We ran HSE06 on Cl incorporated on the C sublattice paired with Ga incorporated on the Si sublattice in 4H-carborundum (4H polytype, charge +1, spin 1/2, on the hexagonal site of C and the hexagonal site of Si, about Cs symmetry, nucleus: C with 4 Si at 1.88 to 1.90 Å, 4.39 Å from the atom with the most spin) and found that its smallest-magnitude principal value of the ¹³C hyperfine tensor is 18.2 MHz, its middle principal component of the carbon-13 HFC tensor (ordered by magnitude) is 18.2 MHz, its ¹³C hyperfine principal value Azz (largest in magnitude) is 23.4 MHz and its core contribution to A_iso(¹³C) is -1.42 MHz. When a surface Si atom (bonded to 4 Si, and to Ru of the adsorbate; 1.9 Å below the adsorbate-free surface's top heavy atom) beside reacted RuO4 (split into HO3Ru (with H from the slab, on Si) and O (on Si)) on Si(110):H with a single H on every topmost Si atom (coverage 0.80 per nm²) is calculated with r2SCAN on r2SCAN+rVV10 geometries (remark: other products may be lower), the initial-state Bader charge of Si (no core hole) is -0.20 e and the final-state Bader charge of Si, including the core-hole charge is -1.18 e. When the second transition state in the aqueous cleavage of the Si-O bond of SiF3-OHf(OH)3 (a cluster model of a silicate of Hf) by water (3 further explicit waters, in pure water, associative path; at this point: 2 H transfers) is calculated with ωB97M-V/SMD//B3LYP-D4, the Wiberg index of the scissile Si–O bond to the leaving group is 0.69, the charge of the central Si in Knizia's intrinsic atomic orbital scheme is 1.99 e and the IAO charge q(O) of the leaving atom is -0.95 e. When the bound F–vacancy pair, with the vacancy on the Si site, in CoSi2 (cobalt disilicide) in Fm-3m (F next to 1 Si and 2 Co) is calculated with r2SCAN+rVV10 on rescaled r2SCAN geometries (remark: not checked against measurements), the ZPE-uncorrected E_bind(F_i–vacancy) with attraction taken as positive is 1.15 eV and the vacancy trap binding energy for the fluorine interstitial (attraction positive, r2SCAN ZPVE included) is 1.13 eV.